Calculated properties

Formula, Symmetry, Case, Functional, Density of states N(E) averaged over approximately E_F ± 0.4 eV [states/eV per atom]
NbSiC₂, P3m1, +2.4% uniaxial strain along [0001], DFT-PBE, 0.233